First-principles data

YPtAs (P63/mmc), r2SCAN structure
functional: DFT-r2SCAN
⟨vF⟩: 5.81 ×10⁵ m/s

InGaZnO4 (P2/m), Al on Ga's site next to N on O's site, Ga and Zn ordered in rows, charge +2, spin 1/2, on the O site with 2 Ga and 2 Zn at a mean 1.99 Å, about Cs symmetry, nucleus: In with 6 O at 2.13 to 2.23 Å, 3.02 Å from the atom with the most spin
functional: DD-PBE0 on HSE06 geometries
CQ(¹¹⁵In): 154 MHz
atomic spin population (Voronoi partitioning): -0.001 electrons